Calculated properties

rev-vdW-DF2 predicts that the point defect Bi_Mg in Mg₂Pb₃S₅ in C2/m (sublattice concentration 1/6) (remark: doubtful: it includes the strain energy of another functional's geometry) has a substitution energy of 2.66 eV.